DFT-r2SCAN run on RhSbP (P21/c), (010) surface, ending in SbP over Rh finished: outward relaxation of surface Sb atoms relative to the slab center = 0.09 Å, outward relaxation of surface P atoms relative to the slab center = -0.05 Å